Simulation summary

* Sr₂Ir₂GaGe (#99): r2SCAN meta-GGA lattice constant a 4.298 Å, lattice constant c 7.573 Å
* W3Mo3Cr2N8 (P3m1), C substituting for N (site 8 of 8), 4.17% C: r2SCAN meta-GGA lattice constant a 2.820 Å, lattice constant c 22.30 Å, mean distance from the doped site to its 6 nearest neighbours 2.079 Å, change in volume per atom 0.103 %